Calculated properties

Ti2NbPd8 (C2/m), (001) surface, 18.0 Å film by PBEsol -> density of states within about 0.2 eV of the Fermi level 0.575 states/eV per atom
ZrNbCAs (P-3m1) by r2SCAN -> density of states within about 0.2 eV of the Fermi level 0.192 states/eV per atom
orthorhombic MnBiO$_4$(010) surface (Cmmm), 10.1 Å film by PBEsol -> density of states within about 0.2 eV of the Fermi level 0.201 states/eV per atom, spin polarisation near the Fermi level 90.13 %, largest spin moment on one atom 2.667 μB
Mg4La2NiAu (Amm2), (110) surface, 9.7 Å film by MS1 -> density of states within about 0.2 eV of the Fermi level 0.724 states/eV per atom
MgYPd2 (P4/mmm), (110) surface, 4.8 Å film by LDA -> density of states within about 0.2 eV of the Fermi level 0.522 states/eV per atom
BaRh2Sn (P63/mmc), (10-10) surface, 11.8 Å film by PBEsol -> density of states within about 0.2 eV of the Fermi level 0.757 states/eV per atom
hexagonal Ca$_2$Cu$_3$Zn(10-10) surface (P6$_3$/mmc), 4.6 Å film by HSE06 -> density of states within about 0.2 eV of the Fermi level 0.461 states/eV per atom
monoclinic Ba$_2$Cu$_4$Zn$_5$(100) surface (C2/m), 5.1 Å film by HSE06 -> density of states within about 0.2 eV of the Fermi level 0.518 states/eV per atom